An Ar_i center in cubic yttrium(III) oxide in Ia-3 was studied in DD-RSH-CAM (remark: the guest may have taken a host atom's site; this charge state isn't settled), where its Ar–Y nearest-neighbour bond length for charge +2 equals 2.62 Å.